VTiO4 in Cmmm by DFT-PBE -> density of states within about 0.4 eV of the Fermi energy 0.432 states/eV per atom, electron spin polarization in an energy window around E_F 92.92 %, maximum spin magnetic moment on a single atom 0.952 μB
Al2Ta3TiC2 in P3m1, B dopant on a C site (B_C) (next to 6 Ta), 1/8 substitution by DFT-PBEsol -> density of states within about 0.4 eV of the Fermi energy 0.326 states/eV per atom
WTaS3Te in P3m1, Al dopant on a W site (Al_W), 1/4 substitution by rev-vdW-DF2 (remark: doubtful) -> density of states within about 0.4 eV of the Fermi energy 0.488 states/eV per atom
TaHfC2 in R-3m, Cl dopant on a C site (Cl_C), doped with 12.5% chlorine by PW91 -> density of states within about 0.4 eV of the Fermi energy 0.211 states/eV per atom
AlInAsSb in R3m, Si dopant on an As site (Si_As), doped with 14.3% silicon by revTPSS -> density of states within about 0.4 eV of the Fermi energy 0.425 states/eV per atom
NbTaSi2C4 in P3m1, neutral native Ta interstitial (Ta_i), 32 atoms/cell by DFT-PBEsol -> density of states within about 0.4 eV of the Fermi energy 0.298 states/eV per atom
SnAuNa2 in F-43m by WC -> density of states within about 0.4 eV of the Fermi energy 0.332 states/eV per atom
Al4CuPt in R-3m, neutral Al vacancy (V_Al) (10-fold site), 24 atoms/cell by DFT-PBEsol -> density of states within about 0.4 eV of the Fermi energy 0.356 states/eV per atom
B20 nickel monosilicide in P213, neutral interstitial H atom (H_i), 32 atoms/cell by DFT-r2SCAN -> density of states within about 0.4 eV of the Fermi energy 0.340 states/eV per atom
NiPdSi in P31m, Pt dopant on a Ni site (Pt_Ni), 1/9 substitution by DFT-r2SCAN -> density of states within about 0.4 eV of the Fermi energy 0.238 states/eV per atom
AlPt2Mg3 in Fd-3m by DFT-PBE -> density of states within about 0.4 eV of the Fermi energy 0.369 states/eV per atom
NbTa3In2Li2N8 in C222 by DFT-PBE (remark: doubtful: the average over energy may be far from the value at the Fermi level itself, and can even change the other way) -> density of states within about 0.4 eV of the Fermi energy 0.265 states/eV per atom
Nb2Ta4N3 in C2/m by DFT-PBEsol -> density of states within about 0.4 eV of the Fermi energy 0.398 states/eV per atom
AlNaSi in P4/nmm, neutral Al vacancy (V_Al), 24 atoms/cell by DFT-r2SCAN -> density of states within about 0.4 eV of the Fermi energy 0.214 states/eV per atom
SnGaAg4Cu2 in Amm2 by DFT-PBEsol -> density of states within about 0.4 eV of the Fermi energy 0.299 states/eV per atom
GaIn3N4 in Pm-3m by DFT (LDA) (remark: doubtful) -> density of states within about 0.4 eV of the Fermi energy 0.088 states/eV per atom
In2Ga4N3As3 in P3m1 by DFT-PBE -> density of states within about 0.4 eV of the Fermi energy 0.135 states/eV per atom
hexagonal silver oxide by BLYP -> density of states within about 0.4 eV of the Fermi energy 0.607 states/eV per atom
ZrSrAs2 in R-3m, neutral Zr vacancy (V_Zr), 28 atoms/cell by PBE+rVV10L -> density of states within about 0.4 eV of the Fermi energy 0.416 states/eV per atom
SnSi3Ge4 in R3m, neutral Ge vacancy (V_Ge) (site 3 of 4), 32 atoms/cell by GFN1-xTB (tight binding) -> density of states within about 0.4 eV of the Fermi energy 0.310 states/eV per atom
vanadium diselenide (VSe2), 2D form, biaxial strain ε_∥ = +1.5% by DFT-PBEsol (remark: not the ground state) -> density of states within about 0.4 eV of the Fermi energy 0.612 states/eV per atom, electron spin polarization in an energy window around E_F -1.75 %, maximum spin magnetic moment on a single atom 0.449 μB
Hf3Si2 in P4/mbm, Zr dopant on a Hf site (Zr_Hf) (6-fold site), doped with 8.33% zirconium by TPSS -> density of states within about 0.4 eV of the Fermi energy 0.678 states/eV per atom
MgMnMo2N4 in P-3m1, Cd substituting for Mg, 1 in 4 by DFT-PBEsol -> density of states within about 0.4 eV of the Fermi energy 0.294 states/eV per atom, electron spin polarization in an energy window around E_F -1.47 %, total spin magnetic moment of the cell 7.405 μB, maximum spin magnetic moment on a single atom 1.680 μB
FeCdMg6O8 in P4/mmm by DFT-PBE (remark: doubtful) -> density of states within about 0.4 eV of the Fermi energy 0.178 states/eV per atom, electron spin polarization in an energy window around E_F -90.97 %
BiHgCa in F-43m by vdW-DF -> density of states within about 0.4 eV of the Fermi energy 0.545 states/eV per atom
Bi7AsSe4 in P3m1 by DFT-PBEsol (remark: doubtful) -> density of states within about 0.4 eV of the Fermi energy 0.447 states/eV per atom
IrAl in R-3m, neutral Al vacancy (V_Al), 32 atoms/cell by DFT-r2SCAN -> density of states within about 0.4 eV of the Fermi energy 0.489 states/eV per atom
La3SeS2 in Immm by PW91 -> density of states within about 0.4 eV of the Fermi energy 0.584 states/eV per atom
Hf6C5 in C2/m by DFT-r2SCAN -> density of states within about 0.4 eV of the Fermi energy 0.217 states/eV per atom
CuAgAs2Te2 in Pmn21 by DFT-PBE -> density of states within about 0.4 eV of the Fermi energy 0.244 states/eV per atom
Zr4HfN5 in C2/m, O dopant on a N site (O_N) (site 2 of 3), 1/15 substitution by MS2 -> density of states within about 0.4 eV of the Fermi energy 0.312 states/eV per atom
In in R-3m, neutral In vacancy, 27-atom cell by DFT-PBEsol -> density of states within about 0.4 eV of the Fermi energy 0.445 states/eV per atom